Simulation summary

## orthorhombic ordered ZnSe₀.₅S₀.₅ (Pmn2₁)
DFT-PBEsol results
crystallographic density D_x: 4.846 g cm⁻³
nearest-neighbor distance averaged over all atoms: 2.347 Å
lattice parameter a: 3.875 Å
lattice parameter b: 6.721 Å
unit-cell parameter c: 6.362 Å
mean nearest-neighbour (NN) distance of sulfur for a coordination number of 4: 2.336 Å

## orthorhombic MnFeCo₆ (Pmm2), periodic 2/2 multilayer
DFT-PBE results
remark: doubtful
crystallographic density D_x: 8.861 g cm⁻³
nearest-neighbor distance averaged over all atoms: 2.469 Å
lattice parameter a: 2.490 Å
lattice parameter b: 4.028 Å
unit-cell parameter c: 17.35 Å
mean nearest-neighbour (NN) distance of iron for a coordination number of 12: 2.495 Å

## hexagonal TiVMo₂N₄ (P-6m2), periodic 2/2 multilayer
DFT-PBEsol results
crystallographic density D_x: 7.650 g cm⁻³
nearest-neighbor distance averaged over all atoms: 2.112 Å
lattice parameter a: 2.818 Å
unit-cell parameter c: 21.89 Å
mean nearest-neighbour (NN) distance of titanium for a coordination number of 6: 2.153 Å
mean nearest-neighbour (NN) distance of vanadium for a coordination number of 6: 2.082 Å

## hexagonal ordered Ta₀.₅Nb₀.₅C (P-6m2)
DFT-PBE results
crystallographic density D_x: 10.64 g cm⁻³
nearest-neighbor distance averaged over all atoms: 2.273 Å
lattice parameter a: 3.054 Å
unit-cell parameter c: 11.51 Å
mean nearest-neighbour (NN) distance of carbon for a coordination number of 6: 2.276 Å

## orthorhombic W₂VCrN₄ (Pmm2), periodic 2/2 multilayer
DFT-PBE results
crystallographic density D_x: 11.63 g cm⁻³
nearest-neighbor distance averaged over all atoms: 2.109 Å
lattice parameter a: 2.804 Å
lattice parameter b: 11.09 Å
unit-cell parameter c: 4.836 Å
mean nearest-neighbour (NN) distance of vanadium for a coordination number of 6: 2.118 Å

## trigonal ordered CdTe₀.₅Se₀.₅ (P3m1)
DFT-PBEsol results
crystallographic density D_x: 5.745 g cm⁻³
nearest-neighbor distance averaged over all atoms: 2.683 Å
lattice parameter a: 4.448 Å
unit-cell parameter c: 7.279 Å
mean nearest-neighbour (NN) distance of tellurium for a coordination number of 4: 2.785 Å

## Sn2SiGeC4 (P3m1), 3 + 3 superlattice
DFT-PBE results
crystallographic density D_x: 5.793 g cm⁻³
nearest-neighbor distance averaged over all atoms: 2.005 Å
lattice parameter a: 3.385 Å
unit-cell parameter c: 33.46 Å
mean nearest-neighbour (NN) distance of silicon for a coordination number of 4: 1.996 Å
mean nearest-neighbour (NN) distance of germanium for a coordination number of 4: 2.037 Å

## tetragonal SiSe₂ (I-42d)
DFT-PBEsol results
crystallographic density D_x: 4.040 g cm⁻³
nearest-neighbor distance averaged over all atoms: 2.294 Å
lattice parameter a: 5.807 Å
unit-cell parameter c: 9.070 Å
mean nearest-neighbour (NN) distance of silicon for a coordination number of 4: 2.294 Å
measured: SiSe2 (phase not stated): density = 3.665 g/cm³